hexagonal ScTe (P6₃/mmc), +1.5% (101̄0) biaxial strain, out-of-plane dimension fixed | MACE-MPA-0 (machine-learned potential) | total energy per atom referenced to zero strain 5.100 meV per atom | average in-plane stress (σ_xx + σ_yy)/2 (tensile > 0) 2.043 GPa
tetragonal In₈As₇Sb (P4̄m2), under biaxial strain of +3.6% in the (001) plane | GFN1-xTB (tight binding) | total energy per atom referenced to zero strain 7.838 meV per atom | average in-plane stress (σ_xx + σ_yy)/2 (tensile > 0) 1.207 GPa
trigonal Bi₂Se₃ (P31c), under biaxial strain of +1% in the (101̄0) plane | PBEsol | total energy per atom referenced to zero strain 0.754 meV per atom | average in-plane stress (σ_xx + σ_yy)/2 (tensile > 0) 0.436 GPa
triclinic AlIn₂Se₃ (P1), +3.6% strain applied along the [010] axis | rev-vdW-DF2 | total energy per atom referenced to zero strain 6.382 meV per atom | uniaxial normal stress (compression negative) 2.024 GPa
cubic IrAl₂ (Fm3̄m), +1% strain applied along the [111] axis | CHGNet 0.3.0 (machine-learned potential) | total energy per atom referenced to zero strain 0.028 meV per atom | uniaxial normal stress (compression negative) 0.158 GPa
ullmannite-type IrBiSe, -1.6% strain applied along the [111] axis | SevenNet-l3i5 (machine-learned potential) | total energy per atom referenced to zero strain 1.734 meV per atom | uniaxial normal stress (compression negative) -1.583 GPa
CoNi3Cu2 (P3m1), -1.2% uniaxial strain along [11-20] | EAM (force field) | total energy per atom referenced to zero strain 1.076 meV per atom | uniaxial normal stress (compression negative) -2.600 GPa
tetragonal LaAgIn₅ (P4/mmm), -2.25% (001) biaxial strain, out-of-plane dimension fixed | r2SCAN | total energy per atom referenced to zero strain 9.885 meV per atom | average in-plane stress (σ_xx + σ_yy)/2 (tensile > 0) -2.946 GPa
Ag7Cu (R-3m), -3% biaxial strain in the (0001) plane | GFN1-xTB (tight binding) | total energy per atom referenced to zero strain 14.70 meV per atom | average in-plane stress (σ_xx + σ_yy)/2 (tensile > 0) -4.570 GPa
rhombohedral UCo₃ (R3̄m), +4.5% (0001) biaxial strain, out-of-plane dimension fixed | LDA (remark: doubtful) | total energy per atom referenced to zero strain 82.38 meV per atom | average in-plane stress (σ_xx + σ_yy)/2 (tensile > 0) 21.02 GPa
Cu2GeS3 (Imm2), +4.5% biaxial strain in the (100) plane | r2SCAN (remark: doubtful) | total energy per atom referenced to zero strain 30.87 meV per atom
hexagonal Ba₂PtCuSb₂ (P6̄m2), +3% (0001) biaxial strain, out-of-plane dimension fixed | MACE-MPA-0 (machine-learned potential) | total energy per atom referenced to zero strain 22.97 meV per atom | average in-plane stress (σ_xx + σ_yy)/2 (tensile > 0) 3.739 GPa
tetradymite Bi₂Te₂S, +2.25% [11̄00]/[0001] shear strain | SevenNet-l3i5+D3(BJ) (machine-learned potential) | total energy per atom referenced to zero strain 1.112 meV per atom | tangential stress 0.510 GPa
anatase TiO₂ (I4₁/amd), under biaxial strain of +1% in the (001) plane | Buckingham (force field) | total energy per atom referenced to zero strain 2.955 meV per atom | average in-plane stress (σ_xx + σ_yy)/2 (tensile > 0) 4.125 GPa
trigonal Hf₂ZrSn₂Se₁₀ (P3̄m1), +2% (0001) biaxial strain, out-of-plane dimension fixed | PET-MAD-S 1.6+D3(BJ) (machine-learned potential) | total energy per atom referenced to zero strain 8.739 meV per atom | average in-plane stress (σ_xx + σ_yy)/2 (tensile > 0) 2.595 GPa
monoclinic Cd₄S₃Se (Pm), +1.5% [100]/[001] shear strain | CHGNet 0.3.0+D3(BJ) (machine-learned potential) | total energy per atom referenced to zero strain 0.093 meV per atom | tangential stress 0.089 GPa